DFT results

InSb (F-43m) with S replacing 3.12% of the Sb atoms (4.5×10²⁰ cm⁻³) (periodic array of neutral dopants, at the undoped r2SCAN+rVV10 lattice, site symmetry -43m) was studied in r2SCAN meta-GGA (remark: not checked against measurements), where its mean nearest-neighbor distance of S equals 2.700 Å, its displacement of S from the lattice site equals 0.00 Å and its mean nearest-neighbor distance of the replaced atom in the undoped host equals 2.824 Å.